First-principles data

1. triclinic C₁₂H₁₈Cl₃NO₂Si₂Ti (space group P-1, triclinic): r²SCAN+rVV10 number of 3p electrons per chlorine atom in filled states 5.4, occupied Cl 3p band centre relative to the VBM -2.81 eV
2. triclinic Li₈OsO₆ (space group P-1, triclinic): r2SCAN absolute value of the spin moment μS at the Os site (SOC included) 0.94 μB
3. orthorhombic Cs₃U₂O₇ (space group Cmcm, orthorhombic): r²SCAN+U shifted to the HSE06 gap static refractive index n(0) 1.98, clamped-ion dielectric permittivity ε(∞) 3.93, n(589 nm) 2.03, zero-frequency electronic birefringence Δn(0) 0.012, Δn(589 nm) 0.001, reciprocal dispersive power 26
4. monoclinic Rb₂CdZn₂O₄ (space group C2/m, monoclinic): r²SCAN shifted to the HSE06 gap static refractive index n(0) 1.88, clamped-ion dielectric permittivity ε(∞) 3.55, n(589 nm) 1.94, zero-frequency electronic birefringence Δn(0) 0.071, Δn(589 nm) 0.086, direct optical absorption onset E_onset at 1 μm⁻¹ 3.22 eV
5. HgZnTe2 (space group Pmc21): r²SCAN+rVV10 B0 47 GPa
6. monoclinic CoTi₂O₅ (space group C2/c, monoclinic): r²SCAN+U mean Co spin magnetic moment including the spin polarization it induces 3 μB
7. LaSiAs3 (space group Pna21): r2SCAN distance to the convex hull 5 meV atom⁻¹, cohesive energy per atom 4.24 eV atom⁻¹, density 5.34 g cm⁻³
8. monoclinic WO(PO₄) (space group C2/c, monoclinic): r²SCAN+U B0 80 GPa
9. RbLiNpO3 (space group Cmcm), 237Np Mössbauer spectrum: r2SCAN δIS (Np, rel. to NpAl₂) -7 mm/s
10. orthorhombic YCo₂RhB₂ (space group Cmmm, orthorhombic): r2SCAN heat of formation -0.53 eV atom⁻¹
11. tetragonal RbTlS₂ (space group I4/mcm, tetragonal): r²SCAN+rVV10 electric field gradient Vzz at S -13.7 ×10²¹ V/m², (Vxx − Vyy)/Vzz at the S site 0.46, magnitude of the S quadrupole coupling constant 23.0 MHz, highest S NQR frequency 11.9 MHz
12. triclinic Cu₂NiTaO₆ (space group P1, triclinic): r²SCAN+U computed band-gap energy 0.73 eV